Simulation summary

* Langmuir–Hinshelwood step H2* + Br* → HBr* + H* on Mo/Si-terminated tetragonal MoSi2(110): optB88-vdW//rev-vdW-DF2 (remark: not checked against measurements) ΔEr (each adsorbed species calculated separately) 1.40 eV
* amorphous silicon oxycarbide with 9% C and no H (modelled as Si42C10O64), reaction Si-C + CH3OH → Si-OCH3 + H-C of one molecule with one Si-C bond, at one 1.94 Å bond picked for a low transition state, with the attacked Si bonded to 3 O and 1 C, and the leaving C to 4 Si at angles of 106°, 110° and 114° to the bond: PBE0-D3(BJ) on r2SCAN+rVV10 geometries (remark: the same calculation in r2SCAN+rVV10 missed its lab check on reaction energies; the glass is a bond-switching model) E(product) − E(empty glass) − E(free molecule) -1.25 eV